* β-PtBr2 (R-3, no. 148): r²SCAN+rVV10 magnetic moment per atom 0.00 μB/atom
* Ir2SbAsTe2 (Pc): DFT (r2SCAN) magnetic moment per atom 0.00 μB/atom